[GGA-PBEsol] cubic Cs2KVBr6 (Fm-3m), spins ferromagnetic: formation enthalpy = -1.56 eV/atom
[RPA@r²SCAN] cubic LaAu4Sn (F-43m): formation enthalpy = -0.41 eV/atom
[HSE] monoclinic In6PBi2Sb3 (Cm): formation enthalpy = -0.15 eV/atom
[MS-PBEl] cubic TiIrCoCu (F-43m): formation enthalpy = -0.34 eV/atom
[GGA-PBEsol] monoclinic CsNa2TaTeSe3 (Cm): formation enthalpy = -0.91 eV/atom
[r²SCAN] monoclinic MgSnS3 (C2/c): formation enthalpy = -0.90 eV/atom
[r²SCAN] tetragonal V8Ge (I4/mmm): formation enthalpy = -0.12 eV/atom
[HSE] In3P2As (I4/mmm) (remark: doubtful: it includes the strain energy of another functional's geometry): formation enthalpy = -0.03 eV/atom
[r²SCAN+rVV10] tetragonal Y3NiAg2 (P4/mmm) (remark: doubtful: it includes the strain energy of another functional's geometry): formation enthalpy = -0.33 eV/atom
[GGA-PBEsol] BiNiO3 (R3c): formation enthalpy = -1.06 eV/atom
[PET-OMAD-S (machine-learned potential)] monoclinic In5BP4Sb2 (Pm): formation enthalpy = -0.05 eV/atom
[PET-OMat-S (machine-learned potential)] tetragonal Pd2AuGa (P4_2/mmc): formation enthalpy = -0.42 eV/atom